DFT results

Within HSE06 hybrid DFT, GdGa₃O₆ [C2/m, #12] (remark: doubtful: the cell and its end members may not have kept one structure) is found to have an energy relative to the composition-weighted average of Ga₂O₃ and Gd₂O₃ in their C2/m forms of 68.67 meV atom⁻¹.
Within r2SCAN meta-GGA, GdGaO₃ [C2/m, #12] (remark: doubtful: the cell and its end members may not have kept one structure) is found to have an energy relative to the composition-weighted average of Ga₂O₃ and Gd₂O₃ in their C2/m forms of 143.7 meV atom⁻¹.